Calculations on Ti_Cr in CrN (chromium nitride) (I4/mmm) (substitution level 1/16) with TASK (remark: doubtful: the moment doesn't fit the electron count, so bands are partly filled on this k-mesh) yield a calculated gap between filled and empty levels of 0.000 eV.
Calculations on P substituting for S (site 2 of 2) in Mo2S2SeTe (R3m) (25% P) with r2SCAN+rVV10 yield a lattice constant a of 3.305 Å, a lattice constant c of 38.69 Å, a mean distance from the doped site to its 3 nearest neighbours of 2.384 Å and a change in volume per atom of -0.130 %.
Calculations on the (0 1 0) surface plane of Y-Pt-Ag compound YPtAg (Cmcm) (19.0 Å slab) with r2SCAN+SOC yield a density of states within about 0.2 eV of the Fermi level of 0.441 states/eV per atom.
Calculations on Rb6Na2Au4Bi3Sb (Cm) with PBEsol yield a mean electron effective mass of 0.28 m_e.